crystal & case & method & remark & H-C distance at the transition state (a bond that the reaction forms) [Å] & Si-O distance at the transition state (a bond that the reaction forms) [Å] & O-H distance at the transition state (a bond that the reaction breaks) [Å] & Si-C distance at the transition state (a bond that the reaction breaks) [Å] & lower bound on the transition state's imaginary frequency [cm-1] \\
\hline
OH-terminated amorphous SiO₂ (4.1 OH/nm²) & reaction O-H* + SiMe3(NMe2) → O-SiMe2(NMe2)* + CH4 (first ligand exchange), lateral cell area of 1.45 nm² & r²SCAN+rVV10 & one patch of a glass that a learned potential made & 1.13 & 2.76 & 1.90 & 2.48 & 55 \\